## rutile TiO2 with 1 Ce for Ti in 16 formula units, stress-free, space group Cm, the ideal rutile cell's axes a ≤ b
PBEsol on r2SCAN+rVV10 geometries results
remark: not checked against measurements; the rutile cell can't hold a distortion that may lower it
average Born effective charge of O along the a axis: -3.04 e
mean oxygen dynamical effective charge along the b axis: -3.05 e
mean Z*cc(O): -3.73 e

## rutile TiO2 with 4 Ti replaced by V, plus 1 Ti vacancy, per 12 formula units, most stable configuration found, cell and ions fully relaxed, P1 symmetry, ideal rutile axes (a ≤ b)
PBEsol on r2SCAN+rVV10 geometries results
remark: not checked against measurements
average Born effective charge of O along the a axis: -2.73 e
mean oxygen dynamical effective charge along the b axis: -2.71 e
mean Z*cc(O): -3.18 e

## perovskite BaTiO3 with 1 In for Ti and 1 Ta for Ti in 8 formula units, lowest arrangement found, stress-free, space group Cm, pseudocubic axes a ≤ b ≤ c
PBEsol on r2SCAN+rVV10 geometries results
remark: not checked against measurements
average Born effective charge of O along the a axis: -2.94 e
mean oxygen dynamical effective charge along the b axis: -2.94 e
mean Z*cc(O): -2.76 e

## perovskite SrZrO3 with 1 Mg for Zr and 2 Ta for Zr in 8 formula units, lowest arrangement found, stress-free, space group P-1, pseudocubic axes a ≤ b ≤ c
PBEsol on r2SCAN+rVV10 geometries results
remark: not checked against measurements
average Born effective charge of O along the a axis: -2.75 e
mean oxygen dynamical effective charge along the b axis: -2.73 e
mean Z*cc(O): -2.75 e

## perovskite BaZrO3 with 1 Bi for Ba and 1 Li for Ba in 8 formula units, lowest arrangement found, stress-free, space group P4mm, pseudocubic axes a ≤ b ≤ c
PBEsol on r2SCAN+rVV10 geometries results
remark: not checked against measurements
average Born effective charge of O along the a axis: -2.87 e
mean oxygen dynamical effective charge along the b axis: -2.87 e
mean Z*cc(O): -2.83 e

## Zn-doped rock-salt MgO (4 Zn replacing Mg in 16 formula units), one quasi-random cell, stress-free, space group Fmm2, pseudocubic axes a ≤ b ≤ c
PBEsol on r2SCAN+rVV10 geometries results
remark: not checked against measurements
average Born effective charge of O along the a axis: -2.06 e
mean oxygen dynamical effective charge along the b axis: -2.06 e
mean Z*cc(O): -2.06 e

## perovskite BaTiO3 with 1 La for Ba and 1 Sc for Ti in 8 formula units, one quasi-random cell, stress-free, space group R3m, pseudocubic axes a ≤ b ≤ c
PBEsol on r2SCAN+rVV10 geometries results
remark: not checked against measurements
average Born effective charge of O along the a axis: -2.99 e
mean oxygen dynamical effective charge along the b axis: -2.99 e
mean Z*cc(O): -2.99 e

## perovskite SrTiO3 with 1 Sr replaced by Ba and 1 Ti by Hf in a supercell of 8 formula units, one quasi-random cell, stress-free, space group R3, pseudocubic axes a ≤ b ≤ c
PBEsol on r2SCAN+rVV10 geometries results
remark: not checked against measurements
average Born effective charge of O along the a axis: -3.06 e
mean oxygen dynamical effective charge along the b axis: -3.06 e
mean Z*cc(O): -3.06 e